Calculated properties

formula, symmetry, functional, result
C8H16Cl3N4S2Sb, P-1, r²SCAN+rVV10, atomic volume 12.1 A^3/atom
K2Co2F7, Ama2, r²SCAN+U shifted to the HSE06 gap, "computed excess of the optical onset over the energy gap 1.29 eV; E_onset (direct absorption, α = 10/μm) 4.22 eV; direct absorption coefficient at 589 nm 0.45 per μm; ideal solar cell efficiency η (thickness L = 0.5 μm, direct absorption) 3.3 %"
Er1 Ga2 Pd1, Cmcm, r2SCAN, d_NN(Ga–Ga) 2.57 angstrom; closest Pd–Ga contact distance 2.63 angstrom; closest Er–Pd contact distance 2.89 angstrom
Hf1 Sb2 Sc1, R-3m, r2SCAN, L* (CIELAB colour) 70; redness (a*) 1; CIELAB b* 0.00; C* 1
Ba1 F6 Hf1, Cmme, r2SCAN, bulk modulus B 63.5 GPa
Ca1 Pt1 Sr2, Cmcm, r²SCAN+rVV10, second-order elastic constant C44 8.7 GPa; second-order elastic constant C55 16.6 GPa; second-order elastic constant C66 13.3 GPa
La12Rh6Sn, Im-3, r2SCAN, E_form -0.67 eV/atom
IrGeP, Pmn21, r²SCAN shifted to the HSE06 gap, "computed excess of the optical onset over the energy gap 0.64 eV; E_onset (direct absorption, α = 10/μm) 1.42 eV; direct absorption coefficient at 589 nm 17 per μm; ideal solar cell efficiency η (thickness L = 0.5 μm, direct absorption) 8.7 %"
Ca2Au4AlSi3, P-4m2, r2SCAN, "real part ε_1 of the complex permittivity for 633 nm light -2.5; optical dielectric constant (imaginary part, 633 nm) 11"
NbRu5Ga4, P4/mmm, r2SCAN, (ρλ)_max (worst transport axis) 38.8 ×10⁻¹⁶ Ω m²
Cs2 O16 Se3 U2, P-42_1m, r²SCAN shifted to the HSE06 gap, "index of refraction at 589 nm for light polarized perpendicular to the c-axis 1.74; n (E ∥ c, λ = 589 nm) 1.77"
B2 O12 Rb3 Ta3, P-62m, r2SCAN, energy offset between the first and second valence bands 0.00 eV
C6H4Au2Cl6N2S2, C2/c, HSE06, computed bandgap energy 2.44 eV
Cl1 Tl1, Cmcm, r²SCAN+rVV10 shifted to the HSE06 gap, "E_onset (direct absorption, α = 1/μm) 3.11 eV; computed excess of the optical onset over the energy gap 0.09 eV; E_onset (direct absorption, α = 10/μm) 3.83 eV; direct absorption coefficient at 589 nm 0.00 per μm; ideal solar cell efficiency η (thickness L = 0.5 μm, direct absorption) 3.3 %"
Ca1 Si3 Sr1, Cmcm, r2SCAN, average QTAIM charge of Sr 1.31 e; average QTAIM charge of Ca 1.33 e; average QTAIM charge of Si -0.88 e
Ac1 Ga1 Se2, P2_1/m, r²SCAN+rVV10, 4s-projected electron count per Ga site in the occupied bands 1.5; occupied Ga 4s band center relative to the valence band maximum -4.22 eV; 4p-projected electron count per Ga site in the occupied bands 1.4; 6d-projected electron count per Ac site in the occupied bands 1.9; 5f-projected electron count per Ac site in the occupied bands 0.5; occupied Ac 5f band center relative to the valence band maximum -2.18 eV